Zn2SnCd2Te5 (No. 8) (Cm ordering, 53% unlike pairs) was studied in DFT-r2SCAN, where its energy relative to the Imm2 order equals -0.164 meV/atom. Within DFT-PBEsol, lead hafnate (No. 46) ([001], [010] shear strain component = +3%) is found to have a hole mass (harmonic mean over directions) of 1.347 m_e, an energy relative to the unstrained cell of 1.975 meV/atom and a shear stress of 1.405 GPa. PtCo2Nb (No. 225) was studied in DFT (LDA), where its density of states within about 0.2 eV of the Fermi level equals 1.453 states/eV per atom, its mean Fermi velocity equals 2.131 10⁵ m/s, its spin polarisation near the Fermi level equals -12.66 % and its largest spin moment on one atom equals 0.077 μB. In5AlN5As (No. 187) was studied in r²SCAN+rVV10, where its reflectance at 589 nm equals 34.27 %, its refractive index at 589 nm equals 3.579, its extinction coefficient at 589 nm equals 0.903, its refractive index at 193 nm equals 1.859 and its extinction coefficient at 193 nm equals 1.789. Within rev-vdW-DF2, Cu3Pd5 (No. 193) is found to have a density of states within about 0.4 eV of the Fermi level of 1.164 states/eV per atom. Within HSE06+D3, Bi2Si3Se9 (No. 176) is found to have a calculated band gap of 2.16 eV. Within DFT-PBEsol, Cd2Pb3S3Te2 (No. 160) (-1.5% uniaxial deformation along [1-100]) is found to have a calculated band gap of 0.38 eV. AlBPSb (No. 6) was studied in DFT-PBEsol, where its reflectance at 589 nm equals 39.41 %, its refractive index at 589 nm equals 4.269, its extinction coefficient at 589 nm equals 0.648, its refractive index at 193 nm equals 1.186 and its extinction coefficient at 193 nm equals 2.716. In3Sc5 (No. 193) was studied in MACE-MPA-0 (machine-learned potential), where its shear modulus (Hill average) equals 34.18 GPa, its Young's modulus (Hill average) equals 86.88 GPa, its energy relative to the P4/mmm structure equals -13.81 meV/atom, its Poisson's ratio (Hill average) equals 0.271, its longitudinal speed of sound in a polycrystal equals 4.696 km/s and its transverse speed of sound in a polycrystal equals 2.633 km/s. Ga4N2AsSb (No. 25) was studied in DFT (LDA), where its energy of formation equals -0.12 eV per atom. NiSc2Li (No. 123) was studied in BEEF-vdW, where its calculated band gap equals 0.00 eV. Ti3ZrSe12 (No. 8) (-1% uniaxial deformation along [100]) was studied in HSE06+D3, where its calculated smallest direct gap equals 0.934 eV, its energy relative to the unstrained cell equals 0.863 meV/atom and its uniaxial stress, positive in tension equals -1.077 GPa.